DFT results

optB88-vdW//rev-vdW-DF2 run on reaction SiI2N(C(CH3)(NCH3))(CH3)* → SiIN(C(CH3)(NCH3))(CH3)* + I* on Sc/Si-terminated ScSi(010) (axes c < a < b) (remark: not checked against measurements; the program warned about an electronic state) finished: energy of reaction with all species adsorbed separately = -1.81 eV
DFT-HSE06 run on Si2N2O (Cmc21), Fe on Si's site, charge +1, spin 3/2, about C1 symmetry (remark: the ground state is unsure) finished: net unpaired spin on all iron atoms combined = 3.04 electrons, net unpaired spin on all nitrogen atoms combined = -0.28 electrons, net unpaired spin on all oxygen atoms combined = 0.17 electrons, net unpaired spin on all silicon atoms combined = 0.07 electrons
r²SCAN+SOC run on intermetallic Ni2In3 (P-3m1, No. 164) (remark: not checked against measurements) finished: G/A (ballistic) across (0001) = 0.425 ×10¹⁵ S/m², G/A (ballistic) across (10-10) = 0.551 ×10¹⁵ S/m², G/A (ballistic) across (11-20) = 0.539 ×10¹⁵ S/m², G/A (ballistic) across (10-11) = 0.523 ×10¹⁵ S/m², direction-averaged specific Sharvin conductance = 0.513 ×10¹⁵ S/m²
r²SCAN+rVV10 run on porous organosilicate glass (SiCOH) with two methyl groups to three Si (modelled as Si27C18O45H54), reaction Si-O + NH3 → Si-NH2 + H-O of one molecule with one Si-O bond, at one 1.63 Å bond picked for a low product, with the attacked Si bonded to 3 O and 1 C, and the leaving O to 2 Si at an angle of 138° to the bond, at the transition state (remark: the glass is a bond-switching model) finished: imaginary-mode wavenumber with the rest of the host held rigid = 38 cm^-1, interatomic distance from the attacked Si center to the leaving-group O = 2.28 Å, distance of the molecule's nitrogen atom from the attacked silicon atom = 1.87 Å, N–H distance (N from the molecule, H the transferred atom) = 1.07 Å, leaving O–transferred H separation = 1.58 Å